When SrMn2(PO4)2 [R-3] is calculated with r2SCAN+U, the number of electrons in occupied 3d states per Mn atom is 5.2, the occupied Mn 3d band center relative to the valence band maximum is -2.16 eV, the number of electrons in occupied 3p states per P atom is 1.1, the occupied P 3p band center relative to the valence band maximum is -5.77 eV, the number of electrons in occupied 2p states per O atom is 5.1 and the occupied O 2p band center relative to the valence band maximum is -3.57 eV.

When Mg2PdF8 [C2/m] is calculated with r²SCAN, the stiffness matrix element C46 is -5.1 GPa.

We ran r2SCAN+rVV10 on Sn3Te2Se [Immm] and found that its number of electrons in occupied 5s states per Sn atom is 1.9, its occupied Sn 5s band centre relative to EF is -6.61 eV, its number of electrons in occupied 5p states per Sn atom is 1.9, its number of electrons in occupied 5s states per Te atom is 1.8, its occupied Te 5s band centre relative to EF is -11.83 eV and its number of electrons in occupied 5p states per Te atom is 4.3.

When Ba3In2(PO4)4 [P21/c] is calculated with r²SCAN, the mean Ba Bader volume is 24.9 Å^3, the mean In Bader volume is 11.4 Å^3, the mean P Bader volume is 2.8 Å^3 and the mean O Bader volume is 15.3 Å^3.

We ran r²SCAN on BaLaN4 [C2] and found that its stiffness matrix element C46 is 26.5 GPa.

We ran r²SCAN on Pd3Cu5Au3 [Cm] and found that its electronic DOS at the Fermi energy is 0.28 per eV per atom.

We ran r2SCAN+rVV10 shifted to the HSE06 gap on K2NaAlAs2 [Ibam] and found that its theoretical absorption edge offset above Eg is 0.27 eV, its E_onset (direct absorption, α = 10/μm) is 2.82 eV, its absorption coefficient at 589 nm from direct transitions is 0.00 per μm and its η_max of an ideal 0.5 μm thick solar cell (direct transitions only) is 15.2 %.

When K4Au7Ge2 [R-3m] is calculated with r²SCAN, the rigidity modulus is 13.0 GPa, the modulus of elasticity is 35.7 GPa, the Poisson ratio (ν) is 0.37, the calculated density is 8.14 g/cm^3, the bulk modulus B is 45.8 GPa and the universal anisotropy index A^U is 1.2.

We ran r2SCAN+rVV10 on H2TeCl6 [C2/c] and found that its ΔE(VB1–VB2) is 0.25 eV.

When Ba3AsAt2 [C2/m] is calculated with r2SCAN+rVV10, the number of electrons in occupied 6p states per At atom is 5.7 and the occupied At 6p band centre relative to EF is -5.20 eV.

When Dy4Po3S4 [C2/m] is calculated with r2SCAN+rVV10, the heat of formation is -1.90 eV atom⁻¹.

When MgPd2Au [Fm-3m] is calculated with r²SCAN, the plasma energy ħω_p is 5.39 eV, the root-mean-square Fermi velocity is 9.54 ×10⁵ m/s and the resistivity–mean free path product (ρλ) is 16.9 ×10⁻¹⁶ Ω m².

We ran r2SCAN+rVV10 on C16H12I2 [R-3m] and found that its band gap pressure coefficient is -178 meV/GPa, its theoretical dE_g/d ln V is 1.96 eV, its theoretical logarithmic volume derivative of the minimum direct bandgap is 1.87 eV and its bulk modulus B is 11.0 GPa.

We ran r²SCAN on Zn3MnCr8Se16 [R3m] and found that its mean net atomic charge of Zn from Bader analysis is 0.85 e, its mean net atomic charge of Mn from Bader analysis is 1.15 e, its mean net atomic charge of Cr from Bader analysis is 1.28 e and its mean net atomic charge of Se from Bader analysis is -0.87 e.

When La6PtGa2 [P-62m] is calculated with r²SCAN, the electronic DOS at the Fermi energy is 0.67 per eV per atom.

When EuPuN2 [R-3m] is calculated with r²SCAN, the heat of formation is -1.46 eV atom⁻¹.